Simulation summary

formula; symmetry; case; method; remark; result
Zn2CdPbSe4; #82; (100) face, 15.3 Å thick film; r2SCAN+SOC; doubtful: it includes the strain energy of another functional's geometry; γ_surf 0.31 J m⁻²
YO2; C2/m; (010) surface, 9.3 Å film; LAK; -; EA 1.27 eV
MoNb2CN2; #156; -; TM; -; mean density of states in a window of roughly ±0.4 eV centred on EF 0.219 states/eV per atom
Ni3Sn; P63/mmc; (10-10) surface, 4.5 Å film; r2SCAN+rVV10; -; electron work function 4.68 eV